Crystal; Symmetry; Case; Functional; Remark; Result
Sr2CaPBi; P4/mmm; at 6 GPa; HSEsol; -; calculated smallest direct gap 0.462 eV
Ba3TiO5; P-43m; -; evGW0@r2SCAN; -; calculated smallest direct gap 3.705 eV
HfNi4Li; F-43m; -; AM05; -; calculated band gap 0.00 eV
4H-Ag; P63/mmc; -2% uniaxial strain along [0001]; revTPSS; doubtful: the k-mesh, or the interpolation on it, may be too coarse; "energy relative to the unstrained cell 3.824 meV/atom; uniaxial stress, positive in tension -3.370 GPa"
Ca2Au2AsSb; P3m1; +1% biaxial strain in the (0001) plane; SCAN; -; calculated band gap 0.00 eV
Ru2Pt2Ni5; C2/m; -; GGA-PBEsol; -; "density of states within about 0.2 eV of the Fermi level 1.664 states/eV per atom; spin polarisation near the Fermi level -11.60 %; largest spin moment on one atom 0.355 μB"
RbCl2; I4/mmm; -1.5% biaxial strain in the (110) plane; BEEF-vdW; -; mean electron effective mass 1.62 electron masses
Ta3Pd; Cmmm; at 8 GPa; TPSS; -; "density of states within about 0.2 eV of the Fermi level 0.920 states/eV per atom; mean Fermi velocity 4.142 10⁵ m/s"
AuAgSn4; I-4m2; -; SevenNet-l3i5 (machine-learned potential); -; formation energy 0.01 eV per atom
Co5BiO8; R-3m; -; PBE+U; -; "lattice constant a 6.049 Å; lattice constant c 15.40 Å"
ScPS4; P-1; -1.5% biaxial strain in the (001) plane; HSE06+D3(BJ); -; calculated smallest direct gap 2.898 eV
ordered Sc0.75Al0.25N; C2/m; -; optB88-vdW; -; volume 10.7 Å³ per atom